[r2SCAN] LaRh3Si2 in P6/mmm, (10-10) surface, outermost layer a half layer of LaRh, subsurface Si: tensile surface stress τ averaged over in-plane directions = 2.9 N/m
[r2SCAN+rVV10 with HSE06 band edges] Cd4TeSeS2 in I-42m, substitutional fluorine on the sulfur site (remark: further charges may be stable): charge-state transition level (+/−) referenced to the VBM = 1.49 eV, charge-state transition level (+/−) under the CBM = 0.10 eV
[HSE06] Rb2Mn3O4 in C2/c, (010) surface, ending in 2 Rb (out of Rb2Mn2O2) over 2 O, Mn2O2 (out of Rb2Mn2O2) and Mn, from the bulk band edges (remark: The ionisation energy lies outside the usual range, so it may be wrong): IP = 1.86 eV
[HSE06] NiMo0.5W0.5O4 in P2/c, random-alloy phase: calculated band gap Eg = 3.48 eV
[r2SCAN+U] Ba2MnB6O12 in R-3, (0001) surface, outermost layer Ba, subsurface B3O6: local moment on the manganese atoms nearest the surface = 4.28 μ_B
[r2SCAN with HSE06 band edges] titanite-type CaGe2O5 in C2/c, calcium on the germanium site, 4a site at (0, 0, 0): unpaired electron count at charge -1 = 1, unpaired electron count at charge -2 = 0.00
[r2SCAN with HSE06 band edges] Bi6HfO8(PO4)2 in C2, hafnium on the bismuth site, Wyck. 4c, x/a = 0.17, y/b = 0.5, z/c = 0.68 (remark: further charges may be stable): unpaired electron count at charge +1 = 0.00, unpaired electron count at charge 0 = 1
[r2SCAN] stannite-type copper manganese tin selenide, (1 0 3) surface, outermost layer a half layer of Mn, subsurface Se: calculated surface band gap = 0.00 eV